Simulation summary

| Compound | Space group | System | Functional | Result |
|---|---|---|---|---|
| monoclinic C₁₁H₇N | P2₁ | +1.5% (001) biaxial strain | r2SCAN+D3(BJ) | longest distance from H to its first shell of neighbours 1.085 Å |
| monoclinic Bi₃Sr₄SbO₁₄ | C2/m | - | HSE06 hybrid DFT | calculated smallest direct gap 1.955 eV |
| trigonal Sn₂ZrHf₂Se₁₀ | P3̄m1 | -1% (0001) biaxial strain | r2SCAN meta-GGA | calculated smallest direct gap 1.303 eV |
| rhombohedral Pb₂SiC | R3m | - | HSE06 hybrid DFT | calculated band gap 0.0 eV |
| monoclinic ordered MoS₀.₅Se₁.₅ | Cm | at 1 GPa | r2SCAN+rVV10 | volume 20 Å³ per atom |
| cubic CuCo | Pm3̄m | - | PBEsol+DMFT | largest lasting moment of a d shell in the paramagnet 1.143 μB; largest instantaneous moment of a d shell 1.673 μB; mass enhancement of the quasiparticles 3.098 |
| hexagonal Tl₂MgP₂ | P6₃/mmc | - | r2SCAN meta-GGA | bulk modulus 51 GPa |
| hexagonal NbC₂ | P6/mmm | in the NbB₂ lattice | r2SCAN meta-GGA | mean distance to the nearest neighbour 2.008 Å; mean distance from the C site to its 3 nearest neighbours 1.791 Å |